Simulation summary

Ag13Pd3 (No. 38) by r²SCAN -> states at the Fermi level 0.27 per eV per atom